Computed values

At the SCAN level, MgAgInS$_{3}$ in Cm (remark: doubtful: it includes the strain energy of another functional's geometry) shows a formation energy of -0.91 eV per atom.

According to HSE06, Hf$_{2}$Ta$_{3}$ in C2/m (remark: doubtful: it includes the strain energy of another functional's geometry) has a formation energy of 0.13 eV per atom.

At the HSE06 level, RaAg2SnSe4 in I222 shows a formation energy of -0.85 eV per atom.

According to r2SCAN+rVV10, MnPtCu$_{2}$ in I4/mmm (remark: doubtful: it includes the strain energy of another functional's geometry) has a formation energy of -0.32 eV per atom.